intermetallic Pr₅Ir₄Sn₁₀ [P4/mbm], Mössbauer signal from 193Ir nuclei
functional: DFT-r2SCAN
Ir Mössbauer isomer shift with respect to iridium metal: -0.60 mm/s

Cu14AuZn [Amm2]
functional: DFT-r2SCAN
Zn-site Vzz: -2.06 ×10²¹ V/m²
EFG asymmetry parameter η at the Zn site: 0.39
Zn quadrupolar coupling magnitude: 6.09 MHz
highest ν_NQR(Zn): 1.77 MHz

intermetallic CuGa₄ [Cmmm]
functional: DFT-r2SCAN
reflectance at 450 nm: 81 %
reflectance at 550 nm: 79 %
reflectance at 633 nm: 78 %
reflectance at 650 nm: 77 %

cobalt ruthenium oxide CoRuO₄ [P2₁/c], Mössbauer signal from 99Ru nuclei
functional: DFT-r2SCAN
Ru Mössbauer isomer shift with respect to ruthenium metal: 0.05 mm/s
nuclear quadrupole coupling constant of ruthenium: -0.41 mm/s
Ru-site Vzz: -5.35 ×10²¹ V/m²
EFG asymmetry parameter η at the Ru site: 0.29

silver indium fluoride Ag₇InF₁₂ [R-3]
functional: DFT-r2SCAN
Ag 4d PDOS per atom integrated over occupied states: 9.7
occupied Ag 4d band center relative to the Fermi level: -1.87 eV
In 5s PDOS per atom integrated over occupied states: 0.4
occupied In 5s band center relative to the Fermi level: -6.42 eV
In 5p PDOS per atom integrated over occupied states: 0.5
occupied In 5p band center relative to the Fermi level: -4.75 eV

ordered Mg₀.₅Zn₀.₅TeO₃ [C2/c]
functional: DFT-r2SCAN
electron effective mass at 7° from the a axis: 0.67 mₑ
effective mass of electrons along the crystallographic b axis: 1.5 mₑ
electron m* at 7° relative to the a–b plane normal: 12 mₑ

calcium nickel platinum silicide CaNiPtSi₂ [I-4m2]
functional: DFT-r2SCAN
average volume per atom: 16.3 Å³/atom

intermetallic FeRh₅Cu₂ [I4/mmm]
functional: DFT-r2SCAN
Fe-site Vzz: -0.35 ×10²¹ V/m²
EFG asymmetry parameter η at the Fe site: 0.30
Cu-site Vzz: -0.36 ×10²¹ V/m²
EFG asymmetry parameter η at the Cu site: 0.01
Cu quadrupolar coupling magnitude: 1.93 MHz
highest ν_NQR(Cu): 0.966 MHz

lithium dititanate (Li₂Ti₂O₅) [C2/m]
functional: DFT-HSE06
theoretical Eg^dir: 5.04 eV
theoretical band gap with SOC: 5.04 eV

intermetallic Ti₂Ni₉Sn [P4/mmm]
functional: DFT-r2SCAN
shortest Ni–Ni bond length: 2.51 Å
minimum Ti–Ni interatomic distance: 2.51 Å
minimum Ni–Sn interatomic distance: 2.56 Å

barium lanthanum iron oxide BaLaFeO₄ [Pnma]
functional: r2SCAN+U
Ba 5p PDOS per atom integrated over occupied states: 5.9
centroid of the occupied Ba 5p PDOS (E_VBM = 0): -11.32 eV
La 5d PDOS per atom integrated over occupied states: 1.2
centroid of the occupied La 5d PDOS (E_VBM = 0): -2.76 eV
La 4f PDOS per atom integrated over occupied states: 0.2
centroid of the occupied La 4f PDOS (E_VBM = 0): -1.84 eV

indium titanium sulfide InTi₄S₈ [F-43m]
functional: DFT-r2SCAN
modulus of rigidity: 32.2 GPa
Young's modulus (Y): 83.1 GPa
Poisson's coefficient ν: 0.29
D_calc: 3.54 g/cc
B: 66.2 GPa
elastic anisotropy index Aᵁ: 0.38

silver mercury aluminum fluoride AgHgAlF₆ [P-31c]
functional: r2SCAN shifted to the HSE06 gap
absorption threshold for vertical transitions at α = 1 μm⁻¹: 3.35 eV
theoretical absorption onset energy minus bandgap: 0.41 eV
absorption threshold for vertical transitions at α = 10 μm⁻¹: 6.44 eV
α_direct at λ = 589 nm: 0.00 per μm
ideal solar cell efficiency for a 0.5 μm thick absorber with direct absorption only: 1.9 %

Bi2MoO6 [Pca21]
functional: DFT-r2SCAN
energy separation ΔE to the next valence band: 0.00 eV

intermetallic Cr₂Ni₃Pt₃ [Pmmm]
functional: DFT-r2SCAN
minimum Ni–Pt interatomic distance: 2.59 Å
minimum Cr–Ni interatomic distance: 2.60 Å
minimum Cr–Pt interatomic distance: 2.61 Å

intermetallic Ca₃InGa [Cmcm]
functional: DFT-r2SCAN
ε′(633 nm): -10
ε2 at 633 nm: 8.9